Simulation summary

Crystal & Case & Functional & Remark & Quadrupole coupling C_Q of ⁷¹Ga [MHz] \\
\hline
a-InGaZnO4 (low density, 5.24 g/cc) & Ga atom (bonded to 4 O at 1.77 to 1.90 Å), pristine structure from quench run 2 & HSE06 on r2SCAN geometries & such values missed their lab check; a learned potential made the glass & -25.2 \\